First-principles data

compound, case, theory, remark, harmonic wavenumber [cm-1]
(0001) surface of β-Si3N4 bearing 6.0 NH2 and 6.0 NH per square nanometer, "band of the rock of NH2 bonded to N (mixed with the bend of NH bonded to Mo and N; one mode per cell) at the reacting site after the step N-MoF5* + N2H4 → N-MoF4(NHNH2)* + HF (earlier: MoF6 binds at N-H and loses F as HF; one surface proton had also moved), lateral cell size 1.5 nm²", rev-vdW-DF2, such values missed their lab check in r2SCAN+rVV10; the product may have lower forms, 1187